Computed values

When an isolated Co adatom on Al(111) under 1.5% biaxial compressive strain is calculated with r2SCAN+rVV10 (remark: the adatom is metastable, as it's lower once it enters or rearranges the surface; functionals disagree on its spin), the d<sub>min</sub>(adatom–Al) at the lowest-energy adsorption site is 2.37 Å, the adsorption height at the most stable site, measured from the clean surface's topmost atom is 1.64 Å and the abs(m<sub>s</sub>) of the adatom from Hirshfeld partitioning, lowest-energy adsorption site is 1.91 μ_B.